Calculated properties

## AlSiO<sub>3</sub> (space group P-31m, no. 162)
DFT-r2SCAN results
density: 3.186 g/cm³
mean distance to the nearest neighbour: 1.708 Å
lattice constant a: 4.712 Å
lattice constant c: 5.587 Å
mean distance from the Si site to its 3 nearest neighbours: 1.662 Å